Simulation summary

| Crystal | Space group | System | Theory | Result |
|---|---|---|---|---|
| Cu2MgCaAs2 | No. 11 | - | r2SCAN meta-GGA | mean atomic volume 17.8 Å3/atom |
| CuNi2Mo | No. 59 | - | r2SCAN meta-GGA | mean atomic volume 11.9 Å3/atom |
| HfBa3O5 | No. 130 | - | r2SCAN meta-GGA | ρ_calc 6.32 g/cm^3; energy above the lowest-energy combination of other phases 123 meV per atom; crystal binding energy relative to isolated atoms 6.12 eV per atom |
| Sc2Mg2Te5 | No. 12 | - | r2SCAN+rVV10 | ρ_calc 5.03 g/cm^3; energy above the lowest-energy combination of other phases 33 meV per atom; crystal binding energy relative to isolated atoms 3.96 eV per atom |
| Ga2Ge7 | Pmma | - | DFT (PBEsol) | net magnetic moment μ 0.00 μ_B/atom |
| Zr3AlN5 | No. 12 | - | r2SCAN+rVV10 | formation energy per atom -1.79 eV per atom |
| HgGeSe | P21/m | - | G0W0 from HSE06 with spin-orbit coupling | E_inv (G0W0, negative for inverted bands) 0.25 eV; energy margin of the class assignment at the G0W0 level 0.25 eV |
| VTe2 | Pa-3 | - | r2SCAN+rVV10 | net magnetic moment μ 1.00 μ_B/atom |
| Cu6SnO8 | Fm-3m | - | r2SCAN+U | shear modulus 42 GPa; tensile modulus 114 GPa |
| Bi3Sn2Sc | No. 164 | - | r2SCAN+rVV10 | formation energy per atom -0.10 eV per atom |
| Nb4Mn5Ge3 | C2/m | double counting: fixed, bands: pbesol, kelvin: 600 | PBEsol+DMFT at 600 K with a fixed double counting | magnetic-ion contribution to the states at the poorer edge of the DMFT gap (0 if there is no gap or a wide band sets it) 0.00 % |
| Ge5OSe4 | P63/mmc | - | r2SCAN+rVV10 | net magnetic moment μ 0.00 μ_B/atom |
| Mn2SrN2 | No. 139 | - | r2SCAN meta-GGA | net magnetic moment μ 0.00 μ_B/atom |
| WIn3N5 | No. 4 | - | r2SCAN meta-GGA | ρ_calc 6.66 g/cm^3; energy above the lowest-energy combination of other phases 83 meV per atom; crystal binding energy relative to isolated atoms 4.49 eV per atom |
| Fe4NiPt2 | I4/mmm | - | r2SCAN meta-GGA | ρ_calc 12.29 g/cm^3; energy above the lowest-energy combination of other phases 63 meV per atom; crystal binding energy relative to isolated atoms 5.14 eV per atom; density of states at the Fermi level 0.65 per eV per atom |
| V3Mn3Fe4Si2C2 | F-43m | double counting: fixed, bands: r2scan, kelvin: 600 | r2SCAN+DMFT at 600 K with a fixed double counting | magnetic-ion contribution to the states at the poorer edge of the DMFT gap (0 if there is no gap or a wide band sets it) 0.00 % |